Computed values

1. c-[C(O)CCH2CHCHCHCHCH]* + O* → c-[C(O)CCH2CHCHCCHCH]* + OH* on Rh(100): optB88-vdW//rev-vdW-DF2 (remark: the same calculation in rev-vdW-DF2 missed its lab check; a lower path, on which other bonds change too, may exist) activation energy relative to the separately adsorbed reactants 1.38 eV
2. RuCl2(CO)3* + Al* → RuCl(CO)3* + AlCl* on Ru(0001) (13.2 Al/nm² precoverage), surface cell area 1.59 nm²: optB88-vdW//rev-vdW-DF2 (remark: the same calculation in rev-vdW-DF2 missed its lab check on clean surfaces' barriers; an adsorbed state may be short-lived; it may split as it lands; the surface itself rearranges; the search may have missed a lower arrangement of the layer; only an estimate, as no saddle converged) activation energy relative to the separately adsorbed reactants 0.25 eV
3. the reaction cyclo[C(CH2)CHCHCHCH]* + O* → cyclo[C(CH)CHCHCHCH]* + OH* on Ir(100): rev-vdW-DF2 (remark: this method missed its lab check) activation energy relative to the separately adsorbed reactants 1.25 eV
4. reaction Mo(CH2CHCH2)Cp(CO)2* + O* → Mo(CH2CCH2)Cp(CO)2* + OH* on Mo(111): RPBE//rev-vdW-DF2 activation energy relative to the separately adsorbed reactants 1.42 eV